r²SCAN+rVV10 predicts that the (10-2) surface of Magnéli phase V5O9 [P-1] has a surface energy γ of 1.17 J/m2.
r²SCAN+rVV10 gives a (100)-oriented surface of orthorhombic Al1 C1 N1 Si1 [Pmm2, no. 25] a surface energy γ of 2.63 J/m2.
r2SCAN meta-GGA gives a (114)-oriented surface of orthorhombic C4 Ni1 Sc3 [Immm, no. 71] (spin-unpolarized) a surface energy γ of 1.97 J/m2.
r2SCAN meta-GGA gives a (100)-oriented surface of beta-diboron trioxide a surface energy γ of 0.81 J/m2. As measured, B2O3 (phase not stated) has a mean surface energy of 0.096 J/m² (solid).
r²SCAN+rVV10 predicts that the (10-11) surface of TiP-type HfAs [P63/mmc] has a surface energy γ of 1.61 J/m2.
r2SCAN meta-GGA predicts that a (21-31)-oriented surface of rhombohedral Al3 Ni1 Zr2 [R-3m, no. 166] has a surface energy γ of 2.04 J/m2.
r2SCAN meta-GGA predicts that a (10-12)-oriented surface of hexagonal N3 Ti4 Zn1 [P63/mmc, no. 194] has a surface energy γ of 1.97 J/m2.
r2SCAN meta-GGA gives the (211) surface of Nb4V2Si5 [Ibam] a surface energy γ of 2.42 J/m2.
DFT (PBEsol) gives the (111) surface of Nb3Ni3C [Fd-3m] (no spin) a surface energy γ of 2.41 J/m2.
r2SCAN meta-GGA gives a (021)-oriented surface of orthorhombic Pt1 Y3 [Pnma, no. 62] a surface energy γ of 1.12 J/m2.
r2SCAN meta-GGA gives the (100) surface of C15 HfW2 [Fd-3m] a surface energy γ of 3.48 J/m2.
r²SCAN+U+rVV10 predicts that a (010)-oriented surface of orthorhombic O8 Sn1 Ti3 [Cmmm, no. 65] has a surface energy γ of 1.02 J/m2.
r²SCAN+U gives a (010)-oriented surface of monoclinic ordered Hf0.25Ti0.75O2 [P2/c, no. 13] a surface energy γ of 1.21 J/m2.
r²SCAN+rVV10 gives a (10-1)-oriented surface of monoclinic potassium hexabromotellurate(IV) a surface energy γ of 0.19 J/m2.
r2SCAN meta-GGA gives a (11-22)-oriented surface of hexagonal Ga1 Mg2 [P-62c, no. 190] a surface energy γ of 0.74 J/m2.
r2SCAN meta-GGA gives a (100)-oriented surface of tetragonal Be1 S5 Zn4 [I-4m2, no. 119] a surface energy γ of 0.55 J/m2.
r2SCAN meta-GGA gives a (001)-oriented surface of tetragonal Ga4 Sc1 Ti2 [I4/mmm, no. 139] a surface energy γ of 1.53 J/m2.
r2SCAN meta-GGA predicts that the (110) surface of β-Ti3Au [Pm-3n] has a surface energy γ of 2.31 J/m2.
r²SCAN+rVV10 gives a (210)-oriented surface of cubic Be3 Te4 Zn1 [P-43m, no. 215] a surface energy γ of 0.69 J/m2.
r2SCAN meta-GGA predicts that the (10-11) surface of Ta4GaC3 [P63/mmc] has a surface energy γ of 2.42 J/m2.
r2SCAN meta-GGA predicts that a (0001)-oriented surface of rhombohedral Bi2 Co1 Fe1 O6 [R3, no. 146] has a surface energy γ of 1.11 J/m2.
r2SCAN meta-GGA gives the (201) surface of Sr(OH)2 [Pnma] a surface energy γ of 0.33 J/m2.
r2SCAN meta-GGA predicts that a (010)-oriented surface of monoclinic wolframite scandium orthoniobate has a surface energy γ of 0.96 J/m2.
r2SCAN meta-GGA gives a (10-10)-oriented surface of hexagonal Al3 Ru1 Zr2 [P63/mmc, no. 194] a surface energy γ of 1.72 J/m2.